First-principles data

| compound | space group | system | method | remark | result |
|---|---|---|---|---|---|
| monoclinic Ag2Tl | Cm, #8 | - | WC | - | density of states within about 0.2 eV of the Fermi level 0.390 states/eV per atom |
| tetragonal ZrPtIn5 | P4/mmm, #123 | - | DFT (LDA) | - | density of states within about 0.2 eV of the Fermi level 0.439 states/eV per atom |
| rhombohedral SnGe4 | R3m, #160 | at a pressure of 1.5 GPa | DFT-HSE06 | - | density of states within about 0.2 eV of the Fermi level 0.019 states/eV per atom |
| tetragonal TiRh2Al3 | P4/mmm, #123 | (001) in-plane biaxial strain of +0.75% | r2SCAN+rVV10 | - | density of states within about 0.2 eV of the Fermi level 0.370 states/eV per atom; energy relative to the unstrained cell 1.170 meV/atom; mean in-plane stress, positive in tension 1.821 GPa |
| orthorhombic WZrTi2N4 | Pmm2, #25 | - | SCAN | - | density of states within about 0.2 eV of the Fermi level 0.456 states/eV per atom |
| RbLiZnF6 | P312 | +1.5% uniaxial strain along [0001], other dimensions held | DFT (LDA) | doubtful: the average over energy may be far from the value at the Fermi level itself, and can even change the other way | density of states within about 0.2 eV of the Fermi level 1.243 states/eV per atom |
| monoclinic RbK3N4F2 | Cm, #8 | - | DFT-HSE06 | - | density of states within about 0.2 eV of the Fermi level 0.400 states/eV per atom |
| AuAsTe | Cm | - | HSE06+D3(BJ) | - | density of states within about 0.2 eV of the Fermi level 0.258 states/eV per atom |
| rhombohedral InBPSb | R3m, #160 | - | SG4 | - | density of states within about 0.2 eV of the Fermi level 0.252 states/eV per atom |
| β″-MgAl3 | - | fixed MgGa3 cell | HISS+SOC | - | density of states within about 0.2 eV of the Fermi level 0.268 states/eV per atom |
| tetragonal ZnGeAs2 (zinc germanium arsenide) | P-4m2, #115 | - | DFT-r2SCAN | - | density of states within about 0.2 eV of the Fermi level 0.034 states/eV per atom; energy relative to the I-42d structure 27.21 meV/atom |
| orthorhombic Gd2Mn2Si5Ge | Amm2, #38 | - | DFT-PBEsol | - | density of states within about 0.2 eV of the Fermi level 0.574 states/eV per atom; spin polarisation near the Fermi level -5.81 %; shear modulus (Hill average) 55.24 GPa; Young's modulus (Hill average) 143.2 GPa; largest spin moment on one atom 6.955 μB; Poisson's ratio (Hill average) 0.296 |
| β-W-type Nb3In | - | at a pressure of 6 GPa | HISS | doubtful: differences from other cells or methods may come from unequal k-meshes, smearings or other settings | density of states within about 0.2 eV of the Fermi level 1.161 states/eV per atom |
| orthorhombic SrLiIn4Pd2 | Immm, #71 | - | DFT-HSE06 | - | density of states within about 0.2 eV of the Fermi level 0.332 states/eV per atom |
| RuRh2Ga3 | P4/mmm | - | DFT (LDA) | - | density of states within about 0.2 eV of the Fermi level 0.288 states/eV per atom |
| orthorhombic Ba2Ag2Al | Immm, #71 | fixed Sr2Ag2Al cell | r2SCAN+SOC | - | density of states within about 0.2 eV of the Fermi level 0.617 states/eV per atom |